DFT-HSE06 gives Bi on In's site in bixbyite In2O3 (Ia-3) (charge +1, spin 1/2, on the In site with 6 O at a mean 2.19 Å, about C2 symmetry, nucleus: In with 6 O at 2.12 to 2.26 Å, 3.42 Å from the atom with the most spin, mean of 2 alike) (remark: the sign means little, as η is near 1) a ¹¹⁵In nuclear quadrupole coupling constant of -84.0 MHz and an EFG asymmetry parameter η of 0.93.